Computed values

We ran ωB97X-D3(BJ) on the gas-phase oxidative addition Rh(EtCp)(CO) + SiH2Cl2 → Rh(SiH2Cl)(EtCp)Cl(CO) and found that its Hirshfeld charge on the Rh in the product is 0.28 e.